Calculated properties

Task: estimate the LDA on r2SCAN+rVV10 geometries result for a free-standing (-111) film of 6 cation layers cut from monoclinic (P21/c) HfO2 (bare, doped with 2 N for O and 1 O vacancy per 44 Å² cell, dopants in the middle layers) (remark: not checked against measurements).
Answer: solution energy (taking up NH3 and giving off H2O) 3.264 eV per N and magnitude of the change on doping in the vacuum-level step 0.27 eV